DFT results

1. YMnSi (Pnma): DFT-r2SCAN K_0 84 GPa